| crystal | system | theory | remark | result |
|---|---|---|---|---|
| clean (100) facet of the cubic polymorph of TaN (distorted structure) | F atom (bonded to Ta of the surface) of reacted CF3 (split into CF2 (on Ta) and F (on Ta)), surface concentration Γ = 0.65 nm⁻² | r2SCAN ΔSCF on r2SCAN+rVV10 geometries | its lab check passed, but had no case like this; the thin slab distorts; the surface is metastable, as it has a lower form; the slab is probably too thin, so it may be 0.4 eV off; other products may be lower | core-level F 1s binding energy (from the Fermi level, calibrated to one measured line) 684.26 eV |
| (001) facet of monoclinic-phase HfO2, fluorinated to 7.6 bridging F per nm² | F atom (bonded to Mo; F-Mo 1.80 Å; one of 2 alike) of intact adsorbed MoF6, surface concentration Γ = 0.95 nm⁻² | PBEsol ΔSCF on r2SCAN+rVV10 geometries | its lab check passed, but had no case like this; one of several forms of this termination; the surface is metastable, as it has a lower form; partly dissociated, with a bond stretched by over 18%; at best metastable, as a reacted form is lower; less sure, as electrons probably drifted into a level that the hole pulls down | core-level F 1s binding energy (from the vacuum level of the adsorbate-free surface, calibrated to one measured line) 691.84 eV |